First-principles data

Calculations on a Cl atom (bonded to Si of the surface; one of 2 alike) of reacted SnCl4 (split into Cl2Sn (on Ni and Si) and 2 × Cl (on Si)) on bare (010) surface of NiSi (space group Pnma, b < a and b < c) (coverage 0.89 × 10¹⁴ cm⁻²) with PBEsol ΔSCF on r²SCAN+rVV10 geometries (remark: its lab check passed, but had no case like this; the thin slab distorts; the surface is metastable, as it has a lower form; other products may be lower) yield an E_B(Cl 2p3/2) (E_F = 0, calibrated to one experimental line) of 198.76 eV.
With PBEsol, we obtain for hexagonal GaN (layered, basal planes fixed flat) with 6.25% Mg cation-site occupancy and a compensating N-site vacancy fraction of 2.08% (zero pressure, one Ga₄₅Mg₃N₄₇ SQS) (remark: not checked against measurements) an a of 3.339 angstrom and a lattice parameter c of 4.645 angstrom.
Calculations on the reaction Si-CH3 + HCl → Si-Cl + CH4 of one molecule with one Si-CH3 bond in organosilicate glass (SiCOH) with two methyl groups to three Si (modelled as Si27C18O45H54) (at one 1.84 Å bond picked as typical, with the attacked Si bonded to 3 O and 1 C, and the leaving C to 3 H and 1 Si at angles of 107°, 112° and 113° to the bond) with transition-state theory on r²SCAN+rVV10 (remark: not checked against measurements; the glass is a bond-switching model; no tunnelling or back reaction) yield a log10(A/s⁻¹) at 900 °C (ZPE term included in A) of 12.4.
Calculations on a substrate-free Hf₀.₅Zr₀.₅O₂ film 5 cation layers thick, cut parallel to the (111) plane of the monoclinic P21/c crystal (alternating Hf and Zr planes, 1 HF adsorbed per 49 Å² cell on each surface) with one-shot HSE06 on r²SCAN+rVV10 orbitals and geometries (remark: not checked against measurements; sensitive to the arrangement of H) yield a change in ionization potential relative to the bare film (from the bulk VBM, averaged over both surfaces) of 0.41 eV.
With r²SCAN on HSE06 geometries, we obtain for a missing germanium atom in hexagonal germanium(IV) oxide (charge -1, spin 1/2, about C1 symmetry, nucleus: Ge with 4 O at 1.73 to 1.74 Å, 4.42 Å from the atom with the most spin) (remark: this charge is never the stable one) a Voronoi spin population of the atom of -0.001 electrons.
Calculations on the reaction CCCC* → 2 C2* on Si-terminated PtSi(011) (axes b < a < c) with harmonic transition-state theory on r²SCAN+rVV10//rev-vdW-DF2 (remark: the same calculation in rev-vdW-DF2 missed its lab check on barriers) yield a 200 °C forward rate constant, log10(k/s⁻¹) of -22.0, a 300 °C forward rate constant, log10(k/s⁻¹) of -15.9, a 400 °C forward rate constant, log10(k/s⁻¹) of -11.7 and a log10 of the reverse rate coefficient in s⁻¹ per surface site at 300 °C, for unit coverages of the reacting species of 2.4.
Calculations on the transition state of the gas-phase reaction WCl5 + Si(OH)2(OSiH3)2 → W(OSi(OH)(OSiH3)2)Cl4 + HCl (doublet path; second reactant: a molecular model of a geminal silanol; surface modeled: silica) with ωB97X-D3(BJ) yield a modulus of the imaginary frequency ω‡ of 1007 1/cm, a net charge of the first reactant fragment from Hirshfeld population analysis of 0.00 e and an α minus β electron population on the first reactant's atoms of 0.99.
Calculations on the step in which adsorbed CH₂CHCCH and adsorbed O react to give adsorbed CHCHCCH and adsorbed OH on Mo(110) with optB88-vdW//rev-vdW-DF2 (remark: not checked against measurements) yield a reaction energy E_rxn, non-interacting separate adsorbates of 0.79 eV.
Calculations on a Si atom (bonded to 4 N at 1.72 to 1.79 Å; 1.3 Å into the amorphous Si3N4 from the interface) in a stack of Si₃N₄ film on the Si(111) substrate with r²SCAN ΔSCF on HSE06 geometries (remark: atoms' shifts narrowly missed their lab check; one small model of the interface; the frozen core made Si's shifts 12% too large in test molecules; includes this model's interface dipole) yield a Si 2p core-level shift with respect to the mean binding energy in the silicon interior of 2.67 eV.
Calculations on the aqueous cleavage of the Si-Si bond of Si(SiH3)2(OH)-SiH3 (a cluster model of silicon) by water (6 further explicit waters, in pure water, associative path) with ωB97M-V/SMD//B3LYP-D4 (remark: this method missed its lab check) yield a ΔE_elec of the product complex vs. separated reactants of -129.2 kJ/mol.
With r²SCAN, we obtain for O on C's site next to O on C's site in 4H-SiC (P63mc) (4H polytype, charge 0, on the C site with 4 Si at 1.88 to 1.90 Å) a Si Bader charge (one atom, 1.6 Å from the defect center) of 1.89 e, a Si Bader charge (one atom, 2.2 Å from the defect center) of 2.78 e, a Si Bader charge (one atom, 2.3 Å from the defect center) of 2.81 e, a Si Bader charge (one atom, 2.5 Å from the defect center) of 2.80 e, a Si Bader charge (one atom, 2.6 Å from the defect center) of 1.84 e and a C Bader charge (one atom, 2.6 Å from the defect center) of -2.73 e.
Calculations on SiH2Cl2 adsorbed on Si₀.₅Ge₀.₅(100)-(2×1) with the dangling bond of each dimer atom saturated by one H (1.22 nm² periodic slab, gas held at 10 Pa) with transition-state theory on rev-vdW-DF2//r²SCAN+rVV10 (remark: not checked against measurements; one random arrangement of the alloy) yield a common logarithm of the fraction of sites occupied by the intact molecule at equilibrium at 250 °C, disregarding reactions of -9.5.
With r²SCAN on r²SCAN+rVV10 geometries, we obtain for the reaction Si-O + H2O → Si-OH + H-O of one molecule with one Si-O bond in amorphous Zn2SiO4 (at one 1.62 Å bond picked as typical, with the attacked Si bonded to 4 O, and the leaving O to 1 Si and 2 Zn at angles of 120° and 141° to the bond) (remark: not checked against measurements; a learned potential made the glass; other bonds change too; the search is unsure in glasses with a metal) a ΔE(free molecule + empty glass → pre-reaction complex) of 0.38 eV.
Calculations on a substitutional Ti atom in the top layer of Ir(111) with RPBE on rescaled rev-vdW-DF2 geometries (remark: the same calculation in rev-vdW-DF2 missed its lab check on pure metals) yield a Ti-for-Ir substitution energy vs. solid titanium and iridium of -2.30 eV and an E_segr from a like site at 4.4 Å depth to this site (negative if exothermic) of 0.30 eV.
With r²SCAN-D4//ωB97X-D3(BJ), we obtain for the gas-phase dissociative electron attachment e⁻ + ZnHF → ZnH⁻ + F (remark: not checked against measurements) a 0 K thermochemical threshold energy of 4.70 eV.
With CCSD(T)//ωB97X-D3(BJ), we obtain for the loss of Br⁻ from NbOBr₂ on gas-phase electron attachment to leave neutral NbOBr (remark: not checked against measurements; some of this molecule's thresholds have a large triples correction) a 0 K thermochemical threshold energy of 0.97 eV.